DFT results

CsGaS<sub>2</sub>-mC16, V<sub>Ga</sub><sup>0</sup>, 32-atom cell, from the pure elements by PBE -> energy of formation 4.02 eV
Au, (111)-oriented film, about 7 Å thick, with Ni for the outermost Au by LDA -> magnetization M 0.43 μ_B/atom
LaN<sub>3</sub>O<sub>6</sub> in R3m, C<sub>N</sub>, 16.7% C by PBEsol -> total magnetization of the cell 1 Bohr magnetons, largest on-site spin moment 0.158 Bohr magnetons
Co<sub>2</sub>ZrSi<sub>2</sub> in I4/mmm, (1 0 0) facet, 7.4 Å film by LDA -> work function Φ 4.79 eV
IrCoAl2 in Fm-3m by RPBE (remark: doubtful: it includes the strain energy of another functional's geometry) -> heat of formation -0.74 eV per atom
monoclinic Cr<sub>3</sub>Se<sub>4</sub>, (0 0 1) facet, 17.2 Å film by PBEsol -> DOS near E<sub>F</sub> (about ±0.2 eV) 0.368 states/eV per atom, spin polarization P close to the Fermi level 95.30 %, largest on-site spin moment 3.619 Bohr magnetons
Sc2ZnGeO6 in R3 by PBE -> compression modulus 109 GPa
rock-salt BaO in Fm-3m, (001) surface, 8.4 Å film by RPBE -> EA 1.17 eV [experimental value: BaO (Fm-3m): electron affinity = 0.6 eV (approximate, oxide cathode, photoemission and absorption thresholds)]
In<sub>2</sub>Si<sub>2</sub>O<sub>7</sub> in C2/m by PBEsol -> calculated energy band gap 2.49 eV
Ge<sub>5</sub>C<sub>3</sub> in Pmm2, P<sub>C</sub> (site 2 of 2), 8.33% P by PBEsol -> unit cell dimension a 3.439 Å, b 7.010 Å, lattice constant c 4.896 Å, average distance from the impurity site to the 4 nearest atoms 2.308 Å, relative change in volume per atom 4.071 %
WGeSi in I4mm, (1 0 0) facet, 8.2 Å film by PET-MAD-S 1.6 (machine-learned potential) -> surface formation energy 2.46 J m-2
InAlNSb in P3m1, Sb<sub>Al</sub><sup>0</sup>, 36-atom cell, from the pure elements by PBE (remark: doubtful: it includes the strain energy of another functional's geometry) -> energy of formation 2.53 eV